Q: What does DFT (r2SCAN) give for Na4Lu3ScO8 (space group C2)?
A: The cell volume per atom is 12 Å^3/atom.

Task: estimate the VASP (PBEsol) result for beryllium-doped GaAs with a dopant concentration of 10^19.09 cm⁻³, annealed at 550 °C after growth at 880 °C, an anion share of 0.53 and a hydrogen partial pressure of 10^−1 bar.
Answer: log₁₀ of the hole density in cm⁻³ 19.09, acceptor ionisation energy 0.0202 eV, log10 of the compensating charge concentration in cm⁻³ 14.48 and chemical-potential supersaturation -0.875 eV

Task: estimate the DFT code (PBE) result for Ti Σ7(21-30) with two Ni.
Answer: work of separation W_sep 3.43 J m⁻² and average segregation energy -1.03 eV per solute

Task: estimate the DFT (r2SCAN) result for Ir3OsSr2 (space group R-3m, rhombohedral) (remark: the magnetic order is undecided).
Answer: net magnetic moment μ 0.0 Bohr magnetons per atom

Q: What does DFT (r2SCAN) give for MoTi2Sb2 (space group I4/mmm, tetragonal)?
A: The cell volume per atom is 21 Å^3/atom.

Task: estimate the DFT (PBEsol) result for CaThGe3 (space group Immm).
Answer: calculated band-gap energy 0.0 eV

Q: What does DFT (r2SCAN) give for a (0001)-oriented surface of Th3Ba2Ge4 (space group P-3m1, trigonal)?
A: The surface energy γ is 0.2 J m⁻².

Q: What does DFT (r2SCAN) give for Os2LaB2 (space group Fddd, orthorhombic)?
A: The cell volume per atom is 15 Å^3/atom.

Q: What does DFT (r2SCAN) give for the (001) surface of BaMgSn (space group P4/nmm)?
A: The surface energy γ is 0.3 J m⁻².

Task: estimate the PET-MAD, by classical dynamics result for orthorhombic strontium metaplumbate (element: O, temperature: 1200, vacancies: 2) (remark: an upper limit).
Answer: log₁₀ D*(O) (value or upper bound, 1200 K, 2% O vacancies, uMLIP MD) -6.14 cm²/s and log₁₀ of the MD-simulated 1200 K O ionic conductivity σ (O vacancy fraction 2%, universal MLIP, may be an upper limit) -0.57 S/cm

Task: estimate the DFT (r2SCAN) result for a (121)-oriented surface of NiDy2Si2 (space group Immm, orthorhombic).
Answer: workfunction 3.4 eV

Task: estimate the HSE06 defect energies with mass action result for a crystal of WSe2 grown at anion share 0.25 and a temperature of 1025 °C, with arsenic doping of 10^18.9 per cm³ (remark: an upper limit).
Answer: log10 of the compensating charge concentration in cm⁻³ 12

Q: What does band alignment (HSE06, as a correction to r2SCAN+rVV10) give for a (01-15)-oriented surface of disodium hexachlorostannate (space group R-3, rhombohedral) (against: GaAs)?
A: The conduction-band discontinuity ΔEC with respect to GaAs (HSE06 hybrid functional) is -0.18 eV, the HSE06 valence band offset (hole barrier) from GaAs is 3.21 eV and the minimum band offset relative to GaAs (HSE06) is -0.18 eV.

Task: estimate the hybrid DFT (HSE06) result for CsK2NaV2O6F2 (space group P-3m1).
Answer: calculated Eg^dir 5.44 eV

Task: estimate the DFT (PBEsol) result for the Zr/AlN/GaN heterostructure with a 13-monolayer barrier and In in plane 2 of the channel under −2.4% strain (remark: planes in order from the GaN).
Answer: average barrier height 1.61 eV, minimum nitride-plane buckling 0.59 Å, electron gas depth 3.54 Å and subband splitting energy 1.11 eV

Task: estimate the DFT (r2SCAN) result for BeRh2Ge (space group Fm-3m, cubic).
Answer: shear modulus G 89.3 GPa and E-modulus 237 GPa

Q: What does DD-RSH-CAM, with the vacuum from r2SCAN+rVV10 give for the (100) surface of MgGa2Se4 (space group P-42m)?
A: The E_vac − E_VBM (DD-RSH-CAM) is 7.81 eV and the electron affinity χ calculated with DD-RSH-CAM is 4.90 eV.

Q: What does DFT (r2SCAN) give for TaVO10P2 (space group P4/n, tetragonal)?
A: The calculated band-gap energy is 2.0 eV.

Q: What does DFT (r2SCAN) give for calcium tellurate (space group P2/c, monoclinic)?
A: The net magnetic moment μ is 0.0 Bohr magnetons per atom.

Q: What does DFT (r2SCAN) give for GaPtGe (space group Pnma, orthorhombic)?
A: The cell volume per atom is 17 Å^3/atom.

Q: What does DFT (r2SCAN) give for MgTh (space group Pm-3m, cubic)?
A: The cell volume per atom is 29 Å^3/atom.

Q: What does DFT (r2SCAN) give for AuLiO2 (space group C2/m, monoclinic)?
A: The electronic part of the relative permittivity at the r²SCAN level is 5.49.

Q: What does DFT (PBE) give for ZnPt2Cs (space group P6_3/mmc, hexagonal)?
A: The mass per unit volume is 8.47 g/cm^3, the energy relative to competing phases is 6 meV/atom, the cohesive energy is 3.53 eV per atom and the D(EF) is 0.73 per eV per atom.

Task: estimate the DFT (r2SCAN) result for RuGe (space group Pm-3m, cubic).
Answer: net magnetic moment μ 0.0 Bohr magnetons per atom